SrSnO3(001)/Ga2AsP(100) [zincblende (110)] interface
functional: r2SCAN+rVV10
work of separation: 1.40 J/m²
shortest distance across: 1.95 Å
interface dipole: -1.17 eV

hexagonal CdS(10-10)/Ag2ZnSnS4(103) interface
functional: r2SCAN+rVV10
work of separation: 0.58 J/m²
shortest distance across: 2.32 Å
interface dipole: -0.07 eV

Sc2O2S(0001)/Ag2SeO4(001) interface
functional: r2SCAN+rVV10
work of separation: 0.90 J/m²
shortest distance across: 2.29 Å
interface dipole: -0.39 eV

Fm-3m Rh(110) on P21/c ZnAs2(100)
functional: r2SCAN+rVV10
remark: this method failed a lab check: work of separation
work of separation: 3.17 J/m²

ScAl3(110)/Ta2Se(001) interface
functional: r2SCAN+rVV10
work of separation: 0.90 J/m²
shortest distance across: 2.60 Å
contact potential: -0.22 eV

F-43m AlP(110) on I-42d ZnSiAs2(110), fit 2
functional: r2SCAN+rVV10
work of separation: 1.10 J/m²
shortest distance across: 2.30 Å
interface dipole: -0.01 eV

β-MoTe2(001)/Ti5Si4(100) interface
functional: r2SCAN+rVV10
work of separation: 1.36 J/m²
shortest distance across: 2.70 Å
contact potential: 0.56 eV

Ag(001)/C-terminated ζ-Fe2N-type W2C(110)
functional: r2SCAN+rVV10
work of separation: 1.97 J/m²
work of adhesion (at most twice the metal's surface energy): 1.97 J/m²
contact angle: 59 degrees
spacing: 2.00 Å

Fe(110) on B-ended Mo2B(001) (CuAl2 structure)
functional: r2SCAN+rVV10
work of separation: 4.90 J/m²
work of adhesion (at most twice the metal's surface energy): 4.90 J/m²
contact angle: 43 degrees
spacing: 1.46 Å

fcc Co(111)/hexagonal Si3N4(0001) interface
functional: r2SCAN+rVV10
remark: this method failed a lab check: work of separation
work of separation: 2.95 J/m²

Nb4AlC3(0001)/rhombohedral LaAlO3(0001) interface
functional: r2SCAN+rVV10
remark: this method failed a lab check: work of separation
work of separation: 1.91 J/m²

NbC(100)/LaZn(110) interface
functional: r2SCAN+rVV10
work of separation: 2.22 J/m²
shortest distance across: 2.08 Å
contact potential: 0.61 eV

Pnma GeSe(100) on P21212 As2SO6(001)
functional: r2SCAN+rVV10
work of separation: 0.25 J/m²
shortest distance across: 3.03 Å
interface dipole: 0.09 eV

V6Si5(110)/monoclinic MoO2(10-1) interface
functional: r2SCAN+rVV10
work of separation: 2.64 J/m²
shortest distance across: 1.84 Å
contact potential: 0.19 eV

LuIr2(110)/AlN(11-20) interface
functional: r2SCAN+rVV10
remark: this method failed a lab check: work of separation
work of separation: 2.57 J/m²

SmRh(110)/Ca3BiN(110) interface
functional: r2SCAN+rVV10
remark: this method failed a lab check: work of separation
work of separation: 1.07 J/m²